Simulation summary

Cd3 S2 Se1 (No. 160) | r2SCAN meta-GGA | computed smallest direct gap: 1.229 eV
Hf1 Mg1 Pt1 Zn1 (No. 131) | DFT (PBEsol) | bulk elastic modulus: 133 GPa
Ga2 Sb2 Se1 Te5 (No. 1) | mBJ (remark: doubtful) | directional harmonic mean hole mass ⟨1/m_h*⟩⁻¹: 0.551 m0
Au1 Bi3 O6 (No. 10) | TM | computed smallest direct gap: 1.363 eV
Ba3Nb2SnO9 (P-3m1), +1% biaxial strain in the (10-10) plane | SevenNet-0 (machine-learned potential) | volume per atom: 14.8 Å³/atom
S8 Sn1 Ti2 Zr1 (No. 12), shear strain of +4.5% between the [010] and [001] directions | PET-MAD-S 1.6 (machine-learned potential) | energy relative to the unstrained structure: 2.694 meV per atom | shear stress component: 0.905 GPa
Ca1 Pt3 Sc2 (No. 123) | DFT-LDA | N(E) within ~0.2 eV of E_F: 0.552 states/eV per atom
germanium(IV) oxide (No. 62) | r2SCAN meta-GGA | computed band-gap energy: 3.25 eV [expt.: GeO2 (rutile, P42/mnm): optical gap 5.35 eV (direct-allowed transition)]